hydroxylated α-quartz SiO2(0001) with 9.7 geminal silanols per nm², etch step (*O)SiF3 + HF(g) + NH3(g) → *OH + NH3(g) + SiF4(g) (HF breaking the last Si-O back bond, with NH3 as the proton's relay; once the site has reacted with 1 HF), 1.44 nm^2 surface supercell by HSE06-D3(BJ)//r2SCAN+rVV10 (remark: not checked against measurements) → reaction energy (from the separated reactants to the separated products) -0.24 eV, reaction energy (from the separated reactants to the adsorbed products, before desorption) -1.32 eV, desorption energy of both gaseous products 1.08 eV
amorphous oxide with a metal composition of In:Ga:Zn = 3:2:1, In atom (bonded to 4 O; to 5 O without the defect; 2.33 Å from the defect) at an O vacancy holding two H (charge +2; as one H on metal and a hydroxyl; the missing O was bonded to 1 In, 1 Ga and 1 Zn; nearest metals Zn at 1.9 Å, Ga at 1.9 Å, In at 2.3 Å, Ga at 3.3 Å and In at 3.7 Å) by HSE06 on r2SCAN geometries (remark: such values missed their lab check, which had only other elements; a learned potential made the glass) → quadrupole coupling C_Q of ¹¹⁵In -221 MHz
RhCl(PF3)2(ads) → RhCl(PF3)(ads) + PF3(ads) on Cl-covered Rh(211), initial Cl coverage 5.6 atoms nm⁻², cell cross-section 1.78 nm^2 by RPBE//rev-vdW-DF2 → energy of the transition state relative to the gas-phase reactant -0.23 eV
the reaction SiH2I2* → SiHI2* + H* on Si-terminated TaSi2(10-12) precovered with 9.2 Cl per nm², 1.53 nm² cell by RPBE//rev-vdW-DF2 (remark: the layer has a lower arrangement that the search missed; the surface itself rearranges; counts from the reactant's rearranged layer; the top may be too high, as its layer is in a higher form than the reactant's; may include a further rebuilding of the surface; the layer is metastable) → energy of the transition state relative to the gas-phase reactant 3.24 eV
gaseous Mo(PMe3), name: (trimethylphosphine)molybdenum by B2GP-PLYP-D3(BJ)//ωB97X-D3(BJ) (remark: not checked against measurements; a ground state's spin is unsure) → adiabatic electron affinity (the anion is in loosely held pieces) 0.24 eV
reconstruction of the F-bearing fluorinated (-111) facet of m-HfO2, after HF adsorption (4.6 molecules nm⁻²), 1.31 nm^2 surface supercell by rev-vdW-DF2//r2SCAN+rVV10 (remark: a rebuilt layer, which a real surface needn't reach) → shift of the vacuum level from the unmodified surface (against the potential deep in the slab) -1.04 eV
GaN (space group P63mc) doped with 1.2×10²¹ cm⁻³ Mn (2.78% of the Ga sublattice), regular array of uncharged dopant atoms, r2SCAN-optimized cell of the undoped host, site point group 3m, spin-orbit effects omitted by r2SCAN (remark: not checked against measurements) → mean energy of the minority-spin Mn d level in the conduction band (above the valence band edge) 3.86 eV, bottom of the minority-spin Mn d level in the conduction band (above the valence band edge) 3.59 eV, top of the minority-spin Mn d level in the conduction band (above the valence band edge) 4.47 eV, filling of the minority-spin Mn d level in the conduction band 0.0 %, share on Mn of the minority-spin Mn d level in the conduction band 76 %
gaseous SnH2(NCMe), name: (acetonitrile)dihydridotin by binary-encounter-Bethe (BEB) theory on Hartree-Fock orbitals with an ωB97M-V threshold (remark: this method missed its lab check) → peak total electron-impact ionization cross section 11.6 Å²